r2SCAN gives Be₄CdTe₅ (I4̄m2, No. 119) (remark: signs depend on the cell's orientation) a second-harmonic coefficient (d31) of -15.2 pm/V.
HSE06 predicts that CaF₄Mg (C2/c, No. 15) has an electronic permittivity of 2.02, a refractive index of 1.42, a birefringence of 0.015, a reflectance below the gap of 0.030 and an electronic polarisability of 4.46 Å³ per formula unit.
HSE06 + SOC gives electrons in Bi₂S₅Te (Cmcm, No. 63) a Seebeck coefficient at 600 K (doping 1e+18 per cm³) of -489 μV/K, a Seebeck coefficient at 600 K (doping 1e+19 per cm³) of -330 μV/K, a Seebeck coefficient at 600 K (doping 1e+20 per cm³) of -139 μV/K and a Seebeck coefficient at 600 K (doping 1e+21 per cm³) of -17 μV/K.
r²SCAN+rVV10 predicts that C₇H₆N₄Zn (C2/c, No. 15) (remark: without LO-TO splitting) has a highest zone-center phonon of 3214 cm⁻¹.
r2SCAN gives Ba₂O₆TeTi (R3, No. 146) a vibrational free energy (50 K) of 50 meV/atom, a vibrational free energy (100 K) of 47 meV/atom, a vibrational free energy (200 K) of 31 meV/atom, a vibrational free energy (298 K) of 7 meV/atom, a vibrational free energy (600 K) of -106 meV/atom and a vibrational free energy (1000 K) of -313 meV/atom.
HSE06 gives GaO₈V₃ (Cm, No. 8) an electronic permittivity of 5.55, a refractive index of 2.36, a birefringence of 0.203, a reflectance below the gap of 0.163 and an electronic polarisability of 19.6 Å³ per formula unit.
r2SCAN predicts that cubic Laves phase Rh₂Sr (remark: without LO-TO splitting) has a highest zone-center phonon of 216 cm⁻¹.
r²SCAN + SOC predicts that holes in calcium pyrovanadate (Ca₂V₂O₇) (P1̄, No. 2) (remark: The holes are so heavy that they may hop rather than move in bands, which the calculation assumes) has a highest power factor over relaxation time (300 K) of 4.9 ×10¹⁰ W/(m K² s), a highest power factor over relaxation time (600 K) of 6.3 ×10¹⁰ W/(m K² s) and a highest power factor over relaxation time (900 K) of 7.1 ×10¹⁰ W/(m K² s).
r²SCAN+rVV10 gives tin(II) telluride (SnTe) (Pm3̄m, No. 221) a states at Fermi level with spin-orbit coupling of 0.75 per eV per atom.
HSE06 gives holes in antiperovskite AlCHo₃ a Seebeck coefficient at 300 K (doping 1e+18 per cm³) of -32 μV/K, a Seebeck coefficient at 300 K (doping 1e+19 per cm³) of -30 μV/K, a Seebeck coefficient at 300 K (doping 1e+20 per cm³) of -10 μV/K and a Seebeck coefficient at 300 K (doping 1e+21 per cm³) of 36 μV/K.
r²SCAN+U predicts that AlO₅Ti₂ (Cmcm, No. 63) has a bulk modulus of 198 GPa.
r2SCAN predicts that lanthanum oxytelluride (La₂O₂Te) (I4/mmm, No. 139) has a hole Frohlich coupling of 2.15, a hole polaron binding of 81 meV, a hole polaron mass of 1.1 m_e and a mean longitudinal polar phonon of 37 meV.
r2SCAN gives Ge₂Ru₂Y (I4/mmm, No. 139) a vibrational free energy (50 K) of 33 meV/atom, a vibrational free energy (100 K) of 30 meV/atom, a vibrational free energy (200 K) of 12 meV/atom, a vibrational free energy (298 K) of -16 meV/atom, a vibrational free energy (600 K) of -145 meV/atom and a vibrational free energy (1000 K) of -375 meV/atom.
r²SCAN+U and HSE06 gives LiMnO₉P₃ (P2₁2₁2₁, No. 19) (remark: signs depend on the cell's orientation) a piezoelectric strain coefficient (d14) of 2.8 pC/N, a piezoelectric strain coefficient (d25) of 0.8 pC/N and a piezoelectric strain coefficient (d36) of 2.1 pC/N.
r²SCAN+U gives CrF₄Mn (P2₁/c, No. 14) (at 300 K) a frequency below which heat is carried in 100 nm grains (50%) of 74 cm-1 and a frequency below which heat is carried in 100 nm grains (90%) of 233 cm-1.
HSE06 + SOC predicts that holes in AlInMgS₄ (I4̄, No. 82) has a Seebeck coefficient at 300 K (doping 1e+18 per cm³) of 734 μV/K, a Seebeck coefficient at 300 K (doping 1e+19 per cm³) of 536 μV/K, a Seebeck coefficient at 300 K (doping 1e+20 per cm³) of 340 μV/K and a Seebeck coefficient at 300 K (doping 1e+21 per cm³) of 159 μV/K.
r2SCAN predicts that lithium metagermanate (Li₂GeO₃) (Cmc2₁, No. 36) (at 600 K) has a cubic forces at classical thermal displacements percent of harmonic of 25, a four phonon percent of heat carrying phonons scattering of 12 and a tunnelling percent of conductivity of 10.
r2SCAN predicts that Ga2GeO4 (Ama2) (remark: signs depend on the cell's orientation) has an electrons' part of the Pockels coefficient (r51) of 0.49 pm/V, an electrons' part of the Pockels coefficient (r33) of 1.36 pm/V, an electrons' part of the Pockels coefficient (r13) of 0.51 pm/V, an electrons' part of the Pockels coefficient (r23) of 0.12 pm/V and an electrons' part of the Pockels coefficient (r42) of 0.11 pm/V.
r2SCAN gives glaserite-type K₃LuO₈V₂ an electron Frohlich coupling of 6.45, a hole Frohlich coupling of 10.2 and a mean longitudinal polar phonon of 37 meV.
r2SCAN predicts that Zr5C4N (R-3m) has a mean phonon frequency (Zr) of 213 cm-1, a mean phonon frequency (C) of 542 cm-1 and a mean phonon frequency (N) of 432 cm-1.
r2SCAN predicts that Na₂O₂Pt (Immm, No. 71) (at 600 K) has a lattice thermal conductivity (a) of 20 W/(m K), a lattice thermal conductivity (b) of 4.4 W/(m K) and a lattice thermal conductivity (c) of 3.1 W/(m K).
r2SCAN predicts that orthorhombic perovskite copper(II) selenite (at 300 K) has a frequency below which heat is carried in 100 nm grains (50%) of 71 cm-1 and a frequency below which heat is carried in 100 nm grains (90%) of 195 cm-1.
r2SCAN gives IrSSi (P2₁/c, No. 14) a highest polar longitudinal frequency of 497 cm-1.
r²SCAN + SOC predicts that IrSSn (P2₁/c, No. 14) (remark: The undoped crystal's own electrons and holes change the coefficient by 10 μV/K or more up to 10¹⁹ per cm³ at 600 K and up to 10¹⁹ at 900 K, and the second set's often at heavier doping and lower temperature too. Those values hang on the gap, and on giving electrons and holes the same relaxation time. r2SCAN usually makes a gap too narrow. HSE06 gives these bands a gap of 0.70 eV) has a undoped Seebeck coefficient with scattering by density of states (300 K) of 335 μV/K, a undoped Seebeck coefficient with scattering by density of states (600 K) of 254 μV/K and a undoped Seebeck coefficient with scattering by density of states (900 K) of 193 μV/K.
r2SCAN predicts that α-sodium aluminum fluoride has a highest polar longitudinal frequency of 683 cm-1.
r²SCAN+rVV10 predicts that BiSiTe₃ (R3̄, No. 148) (at 300 K) has a frequency below which heat is carried (50%) of 25 cm-1 and a frequency below which heat is carried (90%) of 61 cm-1.
r2SCAN gives AlO₆ScZn₃ (R3m, No. 160) a highest polar longitudinal frequency of 736 cm-1.
r²SCAN+rVV10 predicts that Ba₆S₃Se₂Te (C2/m, No. 12) (at 600 K) has a median free path (heat carriers) of 20 nm, a median speed (heat carriers) of 1.8 km/s and a median lifetime (heat carriers) of 9.8 ps.
r2SCAN gives Ca₅Ge₂P₆ (Pbam, No. 55) (at 300 K) a cubic forces at classical thermal displacements percent of harmonic of 19, a four phonon percent of heat carrying phonons scattering of 5 and a tunnelling percent of conductivity of 8.
r2SCAN predicts that Ge₂IrYb₂ (C2/m, No. 12) has a formation energy of -0.87 eV per atom.
r2SCAN gives hexagonal barium monoaluminate (P6₃, No. 173) (at 300 K) a frequency below which heat is carried in 100 nm grains (50%) of 237 cm-1 and a frequency below which heat is carried in 100 nm grains (90%) of 551 cm-1.
HSE06 gives electrons in hexagonal Dy(OH)3 (P63/m) a highest power factor over relaxation time (300 K) of 3.0 ×10¹⁰ W/(m K² s), a highest power factor over relaxation time (600 K) of 8.2 ×10¹⁰ W/(m K² s) and a highest power factor over relaxation time (900 K) of 14 ×10¹⁰ W/(m K² s).